Relaxed structures from a DFT study of interstitial Hf in Al3Hf (I4/mmm)

They can include metastable forms and reference structures, such as a clean host or a free molecule. Learned potentials proposed many of the starting structures, and made any amorphous part.

A periodic cell (81 Al and 28 Hf atoms), relaxed in r2SCAN:
109
Lattice="-11.7659 0 0 0 11.7659 0 5.883 -5.883 -13.2842" pbc="T T T"
Hf -5.885 -5.857 -13.262
Hf 1.95 -5.873 -13.276
Al -3.908 -3.922 -13.282
Al 0.001 -3.922 -13.257
Al 3.904 -3.922 -13.279
Hf -5.885 -1.987 -13.262
Hf 1.95 -1.972 -13.276
Al -0.002 -0.013 -13.265
Hf -1.936 1.961 -13.261
Hf 1.935 1.961 -13.251
Al -0.002 3.934 -13.266
Al -3.905 -0.015 -13.238
Al 3.909 -0.014 -13.233
Al -3.905 3.937 -13.237
Al 3.909 3.935 -13.232
Al -5.896 -3.922 -11.083
Al -1.959 -3.922 -11.092
Al 1.96 -3.922 -11.051
Al -0.009 -1.962 -11.06
Al 3.911 -1.956 -11.068
Al -3.914 -1.941 -11.081
Al -5.892 0.009 -11.083
Al -1.958 0.008 -11.078
Al 1.96 -0.004 -11.068
Al -3.933 1.961 -11.091
Al 0.003 1.961 -11.071
Al 3.919 1.961 -11.084
Al -5.892 3.912 -11.083
Al -1.959 3.914 -11.078
Al 1.96 3.926 -11.067
Al -3.914 5.862 -11.081
Al -0.009 5.883 -11.06
Al 3.911 5.878 -11.067
Hf -7.801 -3.922 -8.87
Hf -4.008 -3.922 -8.93
Al -1.987 -1.954 -8.943
Al -5.906 -1.91 -8.882
Al 1.979 -1.946 -8.878
Hf -3.94 0.036 -8.878
Hf -0.001 0.023 -8.88
Hf 3.913 0.021 -8.864
Al -5.901 1.961 -8.884
Al -1.967 1.961 -8.886
Al 1.96 1.961 -8.873
Hf -3.94 3.885 -8.878
Hf -0.001 3.899 -8.88
Hf 3.913 3.9 -8.864
Al -5.906 5.832 -8.882
Al -1.987 5.876 -8.941
Al 1.979 5.868 -8.878
Hf 0.008 7.844 -8.814
Al -0.026 -1.779 -6.76
Al -0.026 5.701 -6.76
Al -4.029 -1.821 -6.654
Al -1.993 0.021 -6.667
Al -1.993 3.9 -6.667
Al -4.028 5.744 -6.654
Hf -2.244 7.845 -6.749
Al 2.221 7.844 -6.746
Al -7.8 -1.917 -6.648
Al -5.91 0.045 -6.639
Al 1.985 0.01 -6.645
Al -7.864 1.961 -6.638
Al -3.936 1.961 -6.63
Al 0.006 1.961 -6.65
Al -5.909 3.877 -6.639
Al 1.985 3.912 -6.645
Al -7.8 5.839 -6.648
Al -5.812 7.844 -6.629
Al 0.062 7.844 -5.549
Al 0.015 0.013 -4.466
Al 0.014 3.908 -4.467
Hf -5.891 -1.946 -4.418
Al -7.863 -0.013 -4.428
Al -3.917 -0.004 -4.416
Hf -9.8 1.961 -4.432
Hf -5.892 1.961 -4.426
Hf -1.964 1.961 -4.439
Al -7.863 3.935 -4.428
Al -3.916 3.926 -4.417
Hf -5.891 5.868 -4.418
Hf -1.881 5.951 -4.409
Hf 1.912 5.954 -4.414
Al -7.811 7.844 -4.434
Hf -1.881 9.737 -4.409
Hf 1.912 9.734 -4.413
Al -3.938 7.844 -4.33
Al 0.011 7.844 -3.165
Al -9.759 0.039 -2.208
Al -5.883 0.019 -2.218
Al -1.998 0.029 -2.216
Al -7.828 1.961 -2.217
Al -3.936 1.961 -2.219
Al 0 1.961 -2.225
Al -9.759 3.882 -2.208
Al -5.883 3.903 -2.218
Al -1.998 3.893 -2.217
Al -7.812 5.833 -2.203
Al -3.957 5.85 -2.203
Al -5.898 7.844 -2.199
Al -3.957 9.838 -2.203
Al -7.812 9.855 -2.203
Al 0.018 5.629 -2.1
Al -9.543 7.844 -2.097
Al -2.192 7.844 -2.075
Al 0.018 10.058 -2.099
Hf 0.005 7.844 -0.06
Hf -7.831 0.012 -0.002
Hf -7.831 3.91 -0.002

A periodic cell (81 Al and 28 Hf atoms), relaxed in r2SCAN:
109
Lattice="-11.7659 0 0 0 11.7659 0 5.883 -5.883 -13.2842" pbc="T T T"
Al 3.894 -0.004 -13.255
Hf -1.934 1.969 -13.28
Hf 1.932 1.963 -13.256
Al -3.897 3.931 -13.251
Al 0 3.931 -13.282
Hf 1.941 5.882 -13.277
Hf -5.89 -1.977 -13.238
Al 3.901 3.932 -13.241
Al -5.924 -4.106 -11.191
Al -3.783 -1.957 -11.235
Al 3.726 -1.975 -11.166
Al -5.866 0.182 -11.182
Al -1.939 -3.983 -11.112
Al 1.929 -3.96 -11.053
Al 0.018 -1.973 -11.081
Al -1.957 0.034 -11.101
Al 1.939 0.026 -11.061
Al -3.89 1.985 -11.079
Al -0.004 1.963 -11.062
Al 3.892 1.97 -11.072
Al -5.893 3.911 -11.076
Al -1.95 3.928 -11.061
Al 1.943 3.916 -11.064
Al -3.898 5.838 -11.1
Al -0.008 5.873 -11.054
Al 3.878 5.853 -11.067
Al -5.906 -1.96 -9.883
Al -1.987 -1.985 -9.18
Hf -4.06 -3.93 -9.007
Hf -7.774 -3.863 -8.858
Al 1.953 -1.947 -8.851
Hf -7.759 -0.06 -8.853
Hf -3.977 -0.059 -8.872
Hf -0.018 0.015 -8.883
Al 1.979 1.927 -8.865
Al -5.875 1.98 -8.881
Hf -3.919 3.922 -8.871
Hf -0.01 3.89 -8.876
Hf 3.905 3.9 -8.864
Al -5.922 5.822 -8.875
Al 1.967 5.888 -8.9
Al -1.995 1.937 -8.84
Al -1.994 5.922 -8.795
Hf -0.026 7.863 -8.79
Al -5.475 -1.961 -7.442
Al -0.005 -1.683 -6.708
Al 1.976 3.866 -6.654
Al -5.854 3.953 -6.651
Al 0.046 5.613 -6.745
Al -7.894 5.821 -6.652
Al -3.817 5.911 -6.668
Al 2.06 7.823 -6.707
Hf -2.939 -2.942 -6.646
Al -7.944 -1.944 -6.58
Al -2.066 -0.031 -6.618
Al 2.01 0.058 -6.635
Al -0.03 1.925 -6.636
Al -7.86 2.012 -6.633
Al -3.896 1.985 -6.646
Al -1.988 3.894 -6.641
Al -5.879 7.561 -6.578
Al -5.93 0.265 -6.542
Al -0.408 7.839 -5.845
Hf -5.858 -1.984 -4.497
Al -3.89 -0.044 -4.493
Al -7.851 -0.01 -4.386
Al 0.038 0.056 -4.412
Hf -9.789 1.979 -4.423
Hf -5.874 1.989 -4.411
Hf -1.965 1.957 -4.416
Al -3.889 3.941 -4.447
Al -0.009 3.898 -4.406
Al -7.864 3.951 -4.422
Hf -5.867 5.863 -4.404
Hf -1.907 5.937 -4.415
Hf 1.875 5.939 -4.434
Al -7.838 7.825 -4.436
Hf 1.89 9.742 -4.429
Hf -1.824 9.809 -4.28
Al -3.897 7.863 -4.113
Al 0.022 7.838 -3.404
Al -9.762 0.026 -2.22
Al -5.876 0.005 -2.234
Al -1.986 0.04 -2.187
Al -3.935 1.95 -2.226
Al -7.828 1.962 -2.223
Al 0.008 1.967 -2.211
Al -9.776 3.909 -2.215
Al -5.88 3.915 -2.225
Al -1.994 3.893 -2.208
Al -3.927 5.844 -2.187
Al -7.823 5.853 -2.226
Al -5.902 7.851 -2.207
Al -7.813 9.838 -2.234
Al -3.946 9.861 -2.176
Al -0.018 5.696 -2.105
Al -2.103 7.835 -2.053
Al -9.61 7.854 -2.12
Al 0.039 9.984 -2.096
Hf -7.825 -0.004 -0.01
Al -9.785 1.946 -0.047
Al -5.884 1.947 -0.006
Al -1.988 1.947 -0.036
Hf -7.816 3.915 -0.031
Hf -3.95 3.909 -0.007
Al -9.778 5.882 -0.033
Al -5.883 5.881 -0.002
Hf 0.005 7.855 -0.049
Hf -0.001 11.764 -0.001

A periodic cell (81 Al and 28 Hf atoms), relaxed in r2SCAN:
109
Lattice="-11.7659 0 0 0 11.7659 0 5.883 -5.883 -13.2842" pbc="T T T"
Hf -1.914 -5.815 -13.263
Hf 1.879 -5.813 -13.258
Hf -1.914 -2.03 -13.263
Hf 1.879 -2.033 -13.258
Hf 5.842 -1.947 -13.254
Al -3.95 -0.005 -13.255
Al -3.95 3.925 -13.255
Hf 5.842 5.868 -13.254
Al 3.921 -3.923 -13.239
Al -0.019 0.013 -13.206
Al 3.869 -0.014 -13.244
Hf -1.997 1.96 -13.233
Hf 1.933 1.96 -13.24
Hf 5.841 1.96 -13.247
Al -0.019 3.908 -13.206
Al 3.869 3.934 -13.244
Al 0.029 -3.923 -12.123
Al -5.846 -3.923 -11.043
Al 3.933 -1.918 -11.024
Al -4.062 -1.823 -11.018
Al -5.943 0.044 -11.033
Al -2.026 0.021 -11.005
Al 1.952 0.009 -11.027
Al -3.969 1.96 -11.042
Al -0.027 1.96 -11.023
Al 3.868 1.96 -11.034
Al -5.943 3.877 -11.033
Al -2.026 3.9 -11.005
Al 1.952 3.912 -11.027
Al -4.062 5.744 -11.018
Al 3.933 5.838 -11.024
Hf -2.276 -3.922 -10.922
Al 2.187 -3.923 -10.926
Al -0.059 -1.78 -10.912
Al -0.059 5.7 -10.912
Hf -0.025 -3.923 -8.858
Al -5.939 -1.911 -8.79
Al 1.946 -1.947 -8.794
Hf -3.973 0.035 -8.794
Hf -0.034 0.022 -8.792
Hf 3.88 0.021 -8.808
Al -5.934 1.96 -8.788
Al -2.001 1.96 -8.786
Al 1.926 1.96 -8.8
Hf -3.973 3.885 -8.794
Hf -0.034 3.898 -8.792
Hf 3.88 3.899 -8.808
Al -5.939 5.831 -8.79
Al 1.946 5.867 -8.794
Hf -7.834 7.843 -8.802
Al -2.02 -1.955 -8.73
Al -2.02 5.875 -8.73
Hf -4.042 7.843 -8.742
Al -7.889 -1.957 -6.604
Al -0.042 -1.963 -6.612
Al -3.948 -1.942 -6.591
Al -5.925 0.008 -6.589
Al -1.992 0.007 -6.594
Al 1.927 -0.005 -6.605
Al -7.881 1.96 -6.588
Al -3.966 1.96 -6.582
Al -0.03 1.96 -6.601
Al -5.925 3.912 -6.589
Al -1.992 3.913 -6.594
Al 1.927 3.925 -6.605
Al -7.889 5.877 -6.604
Al -3.948 5.862 -6.591
Al -0.042 5.883 -6.612
Al -5.929 7.843 -6.589
Al -1.992 7.843 -6.58
Al 1.927 7.843 -6.621
Al -7.89 -0.014 -4.44
Al -3.938 -0.016 -4.434
Al -0.035 -0.013 -4.407
Hf -1.969 1.96 -4.411
Hf 1.902 1.96 -4.421
Al -7.89 3.935 -4.44
Al -3.938 3.936 -4.434
Al -0.035 3.934 -4.407
Hf -5.919 5.908 -4.41
Hf -1.981 5.894 -4.386
Hf 1.916 5.893 -4.396
Al -7.895 7.843 -4.393
Al -3.941 7.843 -4.39
Al -0.032 7.843 -4.414
Hf -5.919 9.779 -4.41
Hf -1.981 9.792 -4.386
Hf 1.916 9.793 -4.396
Hf -5.911 1.96 -4.327
Al -5.898 -0.254 -2.288
Al -8.109 1.96 -2.312
Al -3.693 1.96 -2.29
Al -5.898 4.175 -2.288
Al -1.962 -0.051 -2.185
Al -9.873 -0.034 -2.185
Al -0.048 1.96 -2.189
Al -9.873 3.954 -2.185
Al -1.962 3.971 -2.185
Al -7.914 5.911 -2.171
Al -3.91 5.922 -2.179
Al -0.033 5.901 -2.17
Al -9.852 7.843 -2.168
Al -5.917 7.843 -2.163
Al -1.978 7.843 -2.171
Al -7.914 9.775 -2.171
Al -3.91 9.765 -2.179
Al -0.033 9.785 -2.17
Al -5.905 1.96 -1.223
Al -9.854 1.96 -0.057

A periodic cell (81 Al and 28 Hf atoms), relaxed in r2SCAN:
109
Lattice="-11.7659 0 0 0 11.7659 0 5.883 -5.883 -13.2842" pbc="T T T"
Hf -1.886 2.009 -13.282
Hf 1.907 2.007 -13.278
Hf -1.886 5.789 -13.282
Hf 1.907 5.792 -13.278
Al 3.964 3.899 -13.201
Al 0.015 3.899 -12.032
Al -5.857 -3.926 -11.087
Al -1.981 -3.905 -11.077
Al 2.025 -3.916 -11.085
Al -3.911 -1.984 -11.086
Al 0.027 -1.984 -11.093
Al 3.962 -1.984 -11.088
Al -1.98 -0.062 -11.077
Al 2.025 -0.052 -11.085
Al -5.857 -0.041 -11.087
Al -3.927 1.888 -11.071
Al 3.983 1.905 -11.072
Al -5.842 3.899 -11.068
Al -3.928 5.91 -11.071
Al 3.984 5.893 -11.072
Al 0.009 1.685 -10.968
Al -2.197 3.899 -10.966
Al 0.008 6.114 -10.968
Al 2.22 3.899 -10.944
Al -1.949 -1.984 -8.867
Al 2.005 -1.984 -8.863
Hf -7.806 -0.034 -8.861
Hf -3.908 -0.034 -8.871
Hf 0.021 3.899 -8.929
Hf -7.806 7.832 -8.861
Hf -3.909 7.833 -8.871
Al -5.857 -1.984 -8.842
Hf 0.029 -0.049 -8.847
Al -5.855 1.926 -8.85
Al -1.951 1.923 -8.822
Al 2 1.925 -8.817
Hf -7.791 3.899 -8.835
Hf -3.921 3.899 -8.846
Al -5.855 5.873 -8.849
Al -1.951 5.875 -8.822
Al 2 5.874 -8.817
Hf 0.029 7.847 -8.846
Al -3.897 -1.983 -6.677
Al 0.039 -1.984 -6.667
Al -1.942 -0.002 -6.666
Al 1.999 -0.017 -6.652
Al -7.817 1.935 -6.652
Al -3.898 1.946 -6.663
Al 0.035 1.948 -6.668
Al -5.86 3.899 -6.655
Al -1.924 3.9 -6.675
Al 1.991 3.9 -6.668
Al -7.817 5.864 -6.652
Al -3.898 5.852 -6.663
Al 0.035 5.851 -6.667
Al -1.942 7.801 -6.665
Al 1.999 7.816 -6.652
Al -7.817 -1.984 -6.636
Al -5.848 -0.023 -6.645
Al -5.847 7.822 -6.644
Hf -1.848 -1.983 -4.515
Al -7.836 -0.007 -4.462
Al -3.87 -0.015 -4.528
Al 0.05 0.029 -4.466
Hf -5.856 1.962 -4.464
Hf -1.916 1.975 -4.462
Al -7.816 3.9 -4.457
Al -3.889 3.899 -4.47
Al 0.044 3.9 -4.468
Hf -5.856 5.838 -4.464
Hf -1.917 5.825 -4.462
Al -7.835 7.807 -4.462
Al -3.87 7.815 -4.526
Al 0.049 7.771 -4.466
Hf 1.944 9.783 -4.455
Hf -9.77 1.96 -4.448
Hf -9.77 5.839 -4.448
Hf -5.864 9.783 -4.399
Al -5.831 0.159 -2.344
Al -3.864 1.96 -2.251
Al -3.864 5.839 -2.251
Al -5.83 7.64 -2.345
Al -8.077 9.782 -2.33
Hf -3.614 9.784 -2.335
Al -9.823 0.021 -2.233
Al -1.827 0.116 -2.238
Al -7.842 1.948 -2.229
Al 0.053 1.983 -2.224
Al -9.758 3.9 -2.222
Al -5.863 3.899 -2.234
Al -1.921 3.899 -2.214
Al 0.052 5.816 -2.224
Al -7.841 5.851 -2.229
Al -1.828 7.684 -2.238
Al -9.822 7.778 -2.232
Al -0.044 9.782 -2.213
Al -5.919 9.782 -1.133
Al -5.871 5.847 -0.051
Al -9.759 1.925 -0.012
Al -1.94 1.934 -0.001
Al -5.871 1.952 -0.05
Hf -11.731 3.9 -0.01
Hf -7.822 3.9 -0.017
Hf -3.893 3.899 -0.023
Al -9.759 5.874 -0.013
Al -1.94 5.864 -0.002
Hf -11.731 7.807 -0.002
Al -9.811 9.782 -0.018
Hf -11.731 11.758 -0.002

A periodic cell (108 Al and 36 Hf atoms), relaxed in r2SCAN:
144
Lattice="0 -11.7659 -8.8561 0 -11.7659 8.8561 -11.7659 0 -8.8561" pbc="T T T"
Al -9.805 -11.766 -15.498
Hf -9.805 -13.727 -13.284
Al -7.844 -11.766 -13.284
Hf -9.805 -9.805 -13.284
Al -9.805 -15.688 -11.07
Al -7.844 -13.727 -11.07
Al -9.805 -11.766 -11.07
Al -5.883 -11.766 -11.07
Al -7.844 -9.805 -11.07
Al -9.805 -7.844 -11.07
Al -9.805 -17.649 -8.856
Hf -7.844 -15.688 -8.856
Al -9.805 -13.727 -8.856
Al -5.883 -13.727 -8.856
Hf -7.844 -11.766 -8.856
Hf -3.922 -11.766 -8.856
Al -9.805 -9.805 -8.856
Al -5.883 -9.805 -8.856
Al -1.961 -9.805 -8.856
Hf -7.844 -7.844 -8.856
Hf -3.922 -7.844 -8.856
Al -9.805 -5.883 -8.856
Al -5.883 -5.883 -8.856
Hf -7.844 -3.922 -8.856
Al -9.805 -1.961 -8.856
Al -7.844 -21.571 -6.642
Al -9.805 -19.61 -6.642
Al -5.883 -19.61 -6.642
Al -7.844 -17.649 -6.642
Al -3.922 -17.649 -6.642
Al -9.805 -15.688 -6.642
Al -5.883 -15.688 -6.642
Al -1.961 -15.688 -6.642
Al -7.844 -13.727 -6.642
Al -3.922 -13.727 -6.642
Al 0 -13.727 -6.642
Al -9.805 -11.766 -6.642
Al -5.883 -11.766 -6.642
Al -1.961 -11.766 -6.642
Al -7.844 -9.805 -6.642
Al -3.922 -9.805 -6.642
Al 0 -9.805 -6.642
Al -9.805 -7.844 -6.642
Al -5.883 -7.844 -6.642
Al -1.961 -7.844 -6.642
Al -7.844 -5.883 -6.642
Al -3.922 -5.883 -6.642
Al -9.805 -3.922 -6.642
Al -5.883 -3.922 -6.642
Al -7.844 -1.961 -6.642
Hf -5.883 -21.571 -4.428
Al -7.844 -19.61 -4.428
Al -3.922 -19.61 -4.428
Hf -9.805 -17.649 -4.428
Hf -5.883 -17.649 -4.428
Hf -1.961 -17.649 -4.428
Al -7.844 -15.688 -4.428
Al -3.922 -15.688 -4.428
Al 0 -15.688 -4.428
Hf -9.805 -13.727 -4.428
Hf -5.883 -13.727 -4.428
Hf -1.961 -13.727 -4.428
Al -7.844 -11.766 -4.428
Al -3.922 -11.766 -4.428
Al 0 -11.766 -4.428
Hf -9.805 -9.805 -4.428
Hf -5.883 -9.805 -4.428
Hf -1.961 -9.805 -4.428
Al -7.844 -7.844 -4.428
Al -3.922 -7.844 -4.428
Al 0 -7.844 -4.428
Hf -9.805 -5.883 -4.428
Hf -5.883 -5.883 -4.428
Hf -1.961 -5.883 -4.428
Al -7.844 -3.922 -4.428
Al -3.922 -3.922 -4.428
Hf -5.883 -1.961 -4.428
Al -3.922 -21.571 -2.214
Al -5.883 -19.61 -2.214
Al -1.961 -19.61 -2.214
Al -7.844 -17.649 -2.214
Al -3.922 -17.649 -2.214
Al 0 -17.649 -2.214
Al -9.805 -15.688 -2.214
Al -5.883 -15.688 -2.214
Al -1.961 -15.688 -2.214
Al -7.844 -13.727 -2.214
Al -3.922 -13.727 -2.214
Al 0 -13.727 -2.214
Al -9.805 -11.766 -2.214
Al -5.883 -11.766 -2.214
Al -1.961 -11.766 -2.214
Al -7.844 -9.805 -2.214
Al -3.922 -9.805 -2.214
Al 0 -9.805 -2.214
Al -9.805 -7.844 -2.214
Al -5.883 -7.844 -2.214
Al -1.961 -7.844 -2.214
Al -7.844 -5.883 -2.214
Al -3.922 -5.883 -2.214
Al 0 -5.883 -2.214
Al -5.883 -3.922 -2.214
Al -1.961 -3.922 -2.214
Al -3.922 -1.961 -2.214
Hf 0 -19.61 0
Al -1.961 -17.649 0
Hf -3.922 -15.688 0
Hf 0 -15.688 0
Al -5.883 -13.727 0
Al -1.961 -13.727 0
Hf -7.844 -11.766 0
Hf -3.922 -11.766 0
Hf 0 -11.766 0
Al -9.805 -9.805 0
Al -5.883 -9.805 0
Al -1.961 -9.805 0
Hf -7.844 -7.844 0
Hf -3.922 -7.844 0
Hf 0 -7.844 0
Al -5.883 -5.883 0
Al -1.961 -5.883 0
Hf -3.922 -3.922 0
Hf 0 -3.922 0
Al -1.961 -1.961 0
Hf 0 0 0
Al 0 -17.649 2.214
Al -1.961 -15.688 2.214
Al -3.922 -13.727 2.214
Al 0 -13.727 2.214
Al -5.883 -11.766 2.214
Al -1.961 -11.766 2.214
Al -3.922 -9.805 2.214
Al 0 -9.805 2.214
Al -1.961 -7.844 2.214
Al 0 -5.883 2.214
Al 0 -15.688 4.428
Hf -1.961 -13.727 4.428
Al -3.922 -11.766 4.428
Al 0 -11.766 4.428
Hf -1.961 -9.805 4.428
Al 0 -7.844 4.428
Al 0 -13.727 6.642
Al -1.961 -11.766 6.642
Al 0 -9.805 6.642

A periodic cell (108 Al and 37 Hf atoms), relaxed in r2SCAN:
145
Lattice="0 -11.7659 -8.8561 0 -11.7659 8.8561 -11.7659 0 -8.8561" pbc="T T T"
Al -9.809 -11.76 -15.506
Al -11.757 -9.8 -15.499
Hf -9.829 -13.729 -13.313
Al -7.856 -11.755 -13.342
Hf -9.808 -9.798 -13.283
Al -8.078 -13.742 -11.19
Al -5.883 -11.571 -11.176
Al -9.836 -15.735 -11.08
Al -11.762 -13.73 -11.067
Al -9.842 -11.735 -11.08
Al -7.904 -9.776 -11.056
Al -9.831 -7.834 -11.073
Al -5.883 -13.76 -10.059
Al -9.787 -17.636 -8.857
Hf -7.773 -15.628 -8.857
Hf -3.993 -15.628 -8.857
Al -9.844 -13.757 -8.856
Hf -7.834 -11.925 -8.857
Hf -3.932 -11.925 -8.857
Al -9.776 -9.829 -8.857
Hf -5.883 -9.78 -8.857
Al -1.99 -9.828 -8.857
Hf -11.762 -7.85 -8.857
Hf -7.926 -7.752 -8.857
Al -9.837 -5.851 -8.857
Al -9.807 -1.958 -8.857
Al -5.883 -13.76 -7.655
Al -7.904 -9.776 -6.658
Al -3.863 -9.776 -6.658
Al -5.883 -7.801 -6.669
Al -7.846 -21.566 -6.643
Al -9.814 -19.619 -6.645
Al -5.883 -19.609 -6.641
Al -7.888 -17.683 -6.634
Al -3.879 -17.683 -6.634
Al -9.836 -15.735 -6.633
Al -1.93 -15.735 -6.633
Al -11.762 -13.73 -6.646
Al -0.005 -13.73 -6.646
Al -9.842 -11.736 -6.633
Al -1.925 -11.736 -6.633
Al -9.831 -7.834 -6.64
Al -1.936 -7.834 -6.64
Al -7.861 -5.863 -6.645
Al -3.905 -5.863 -6.645
Al -9.818 -3.92 -6.649
Al -5.883 -3.911 -6.643
Al -7.843 -1.959 -6.643
Al -5.883 -15.939 -6.523
Al -8.078 -13.742 -6.523
Al -3.688 -13.742 -6.523
Al -5.883 -11.571 -6.537
Hf -5.883 -13.727 -4.488
Hf -5.883 -5.909 -4.463
Al -7.857 -3.936 -4.489
Al -3.91 -3.936 -4.49
Hf -5.883 -21.545 -4.42
Al -7.859 -19.607 -4.421
Al -3.908 -19.607 -4.421
Hf -9.819 -17.657 -4.423
Hf -5.883 -17.675 -4.394
Hf -1.948 -17.657 -4.423
Al -7.857 -15.702 -4.367
Al -3.91 -15.702 -4.367
Al 0 -15.699 -4.429
Hf -9.829 -13.729 -4.4
Hf -1.938 -13.729 -4.4
Al -7.856 -11.755 -4.371
Al -3.91 -11.755 -4.371
Al 0 -11.751 -4.428
Hf -9.808 -9.798 -4.43
Hf -5.883 -9.779 -4.437
Hf -1.959 -9.798 -4.43
Al 0 -7.85 -4.429
Al -7.859 -7.841 -4.437
Al -3.908 -7.841 -4.436
Hf -9.819 -5.891 -4.434
Hf -1.947 -5.891 -4.434
Hf -5.883 -1.961 -4.37
Al -5.883 -4.173 -2.334
Al -3.688 -1.976 -2.334
Al -3.863 -21.542 -2.2
Al -5.883 -19.567 -2.189
Al -1.936 -19.599 -2.217
Al 0.001 -17.653 -2.212
Al -7.861 -17.629 -2.213
Al -3.905 -17.629 -2.213
Al -9.818 -15.685 -2.208
Al -5.883 -15.676 -2.214
Al -1.948 -15.686 -2.208
Al -7.843 -13.725 -2.214
Al -3.924 -13.725 -2.214
Al -9.809 -11.76 -2.208
Al -5.883 -11.764 -2.219
Al -1.958 -11.76 -2.208
Al -11.757 -9.8 -2.215
Al -7.846 -9.8 -2.214
Al -3.921 -9.801 -2.214
Al -0.01 -9.801 -2.215
Al -9.814 -7.853 -2.213
Al -1.952 -7.854 -2.213
Al -5.883 -7.843 -2.216
Al -7.888 -5.917 -2.223
Al -3.879 -5.917 -2.223
Al -0.001 -5.888 -2.212
Al -1.93 -3.969 -2.224
Hf 0 -23.527 -0.001
Hf -0.005 -19.616 -0.001
Hf -3.841 -19.518 -0.001
Al -5.883 -17.639 -0.001
Al -1.93 -17.617 0
Hf -7.844 -15.683 -0.001
Hf -3.923 -15.683 -0.001
Hf -0.001 -15.691 -0.001
Al -5.883 -13.724 0
Al -1.96 -13.724 -0.001
Hf -7.842 -11.768 -0.001
Hf -3.925 -11.768 -0.001
Hf 0 -11.761 -0.001
Al -9.805 -9.808 -0.001
Al -5.883 -9.806 -0.001
Al -1.962 -9.808 0
Hf -7.85 -7.853 -0.001
Hf -3.916 -7.853 -0.001
Al -5.883 -5.913 -0.001
Al -1.979 -5.87 0
Hf 0 -3.925 -0.001
Al -1.923 -1.99 -0.001
Al 0.001 -17.653 2.211
Al -1.948 -15.685 2.207
Al -3.924 -13.725 2.213
Al -5.883 -11.764 2.218
Al -1.958 -11.76 2.206
Al -3.921 -9.8 2.213
Al -0.01 -9.8 2.214
Al -1.952 -7.853 2.211
Al -0.001 -5.887 2.211
Al 0 -15.7 4.428
Hf -1.938 -13.729 4.399
Al -3.91 -11.755 4.37
Al 0 -11.751 4.427
Hf -1.959 -9.798 4.429
Al 0 -7.85 4.428
Al -0.005 -13.73 6.645
Al -1.925 -11.735 6.632
